DFT results

Cs2Ni2W3O12 (space group P213, cubic), temperature: 300; r2SCAN+U; four-phonon scattering fraction for heat-carrying modes at 300 K from the Boltzmann transport equation with r2SCAN+U: 26.0 %; mean free path at which the normalized cumulative κph reaches 0.5 at 300 K in r²SCAN+U BTE calculations: 19.1 nm
NaHgCdInTe4 (space group I-4, tetragonal); DFT-r2SCAN; rigidity modulus: 9 GPa; Young's modulus: 25 GPa
MgTe (space group P63/mmc, hexagonal), temperature: 900, bands: hse06, carriers: electrons, doping: 19; perturbation theory (r2SCAN); electronic relative permittivity εel provided to AMSET: 7.7
Cd2SnTe3 (space group R3m, rhombohedral); a fit to the RPA's screening (on r2SCAN's bands); range-separation parameter: 1.12 Å⁻¹